- CH3ClN4O4 [P2_1/c]: r2SCAN+rVV10 main component Vzz of the EFG tensor at C -2.86 ×10²¹ V/m², C quadrupolar asymmetry parameter ηQ 0.72, main component Vzz of the EFG tensor at Cl -0.42 ×10²¹ V/m², Cl quadrupolar asymmetry parameter ηQ 0.83, modulus of the chlorine nuclear quadrupole coupling e²Qq/h 0.828 MHz, highest Cl NQR frequency 0.459 MHz
- C16H14F6N4O6S2Te2 [P-1]: r2SCAN+rVV10 main component Vzz of the EFG tensor at Te -79.1 ×10²¹ V/m², Te quadrupolar asymmetry parameter ηQ 0.85, main component Vzz of the EFG tensor at S 2.58 ×10²¹ V/m², S quadrupolar asymmetry parameter ηQ 0.51, modulus of the sulfur nuclear quadrupole coupling e²Qq/h 4.32 MHz, highest S NQR frequency 2.25 MHz
- LiSrLaS3 [Pnma]: r2SCAN main component Vzz of the EFG tensor at Li 0.071 ×10²¹ V/m², Li quadrupolar asymmetry parameter ηQ 0.51, modulus of the lithium nuclear quadrupole coupling e²Qq/h 0.068 MHz, highest Li NQR frequency 0.036 MHz, main component Vzz of the EFG tensor at Sr -1.48 ×10²¹ V/m², Sr quadrupolar asymmetry parameter ηQ 0.24
- Rh3B2 [R-3c]: r2SCAN main component Vzz of the EFG tensor at Rh -1.06 ×10²¹ V/m², Rh quadrupolar asymmetry parameter ηQ 0.42, main component Vzz of the EFG tensor at B 0.11 ×10²¹ V/m², B quadrupolar asymmetry parameter ηQ 0.00, modulus of the boron nuclear quadrupole coupling e²Qq/h 0.106 MHz, highest B NQR frequency 0.053 MHz
- HfTi4Rh [C2/m]: r2SCAN main component Vzz of the EFG tensor at Hf 8.79 ×10²¹ V/m², Hf quadrupolar asymmetry parameter ηQ 0.62, modulus of the hafnium nuclear quadrupole coupling e²Qq/h 717 MHz, highest Hf NQR frequency 147 MHz, main component Vzz of the EFG tensor at Rh -4.24 ×10²¹ V/m², Rh quadrupolar asymmetry parameter ηQ 0.71
- Y3Ir2AuIn3 [P-62m]: r2SCAN main component Vzz of the EFG tensor at Y 5.42 ×10²¹ V/m², Y quadrupolar asymmetry parameter ηQ 0.65, main component Vzz of the EFG tensor at In -7.77 ×10²¹ V/m², In quadrupolar asymmetry parameter ηQ 0.99, modulus of the indium nuclear quadrupole coupling e²Qq/h 145 MHz, highest In NQR frequency 22.1 MHz
- RbPuO3(SeO3) [P1]: r2SCAN+U main component Vzz of the EFG tensor at Rb 2.39 ×10²¹ V/m², Rb quadrupolar asymmetry parameter ηQ 0.52, modulus of the rubidium nuclear quadrupole coupling e²Qq/h 7.72 MHz, highest Rb NQR frequency 4.03 MHz, main component Vzz of the EFG tensor at Se -33.2 ×10²¹ V/m², Se quadrupolar asymmetry parameter ηQ 0.23
- KAgBiF5 [C2/c]: r2SCAN main component Vzz of the EFG tensor at Bi 20.3 ×10²¹ V/m², Bi quadrupolar asymmetry parameter ηQ 0.54, modulus of the bismuth nuclear quadrupole coupling e²Qq/h 207 MHz, highest Bi NQR frequency 33.7 MHz
- ordered ScHf0.75Zr0.25 [C2/m]: r2SCAN main component Vzz of the EFG tensor at Zr 5.64 ×10²¹ V/m², Zr quadrupolar asymmetry parameter ηQ 0.36, modulus of the zirconium nuclear quadrupole coupling e²Qq/h 24.0 MHz, highest Zr NQR frequency 7.03 MHz
- Ba2La2CoTe2O12 [R-3]: r2SCAN+U main component Vzz of the EFG tensor at Te 4.14 ×10²¹ V/m², Te quadrupolar asymmetry parameter ηQ 0.02
- Mg4Zn2In [R-3m]: r2SCAN main component Vzz of the EFG tensor at Zn 0.67 ×10²¹ V/m², Zn quadrupolar asymmetry parameter ηQ 0.00, modulus of the zinc nuclear quadrupole coupling e²Qq/h 1.98 MHz, highest Zn NQR frequency 0.593 MHz, main component Vzz of the EFG tensor at In 1.56 ×10²¹ V/m², In quadrupolar asymmetry parameter ηQ 0.00
- CdIn2GeN4 [I-42m]: r2SCAN main component Vzz of the EFG tensor at Ge -1.12 ×10²¹ V/m², Ge quadrupolar asymmetry parameter ηQ 0.00, modulus of the germanium nuclear quadrupole coupling e²Qq/h 5.32 MHz, highest Ge NQR frequency 0.886 MHz, main component Vzz of the EFG tensor at N 2.36 ×10²¹ V/m², N quadrupolar asymmetry parameter ηQ 0.85